Formula & Space group & Method & Volume [Å³ per atom] \\
\hline
CsPbInCl6 & No. 149 & MS1 & 38.0 \\